Computed values

| formula | space group | theory | result |
|---|---|---|---|
| Eu$_2$ClF$_3$ | P$\bar{4}$m2 | hybrid DFT (HSE06) | computed least direct gap 2.86 eV |
| YHI$_2$ | R3m | hybrid DFT (HSE06) | computed least direct gap 3.92 eV; computed band gap with spin-orbit coupling 3.44 eV; computed least direct gap with spin-orbit coupling 3.75 eV |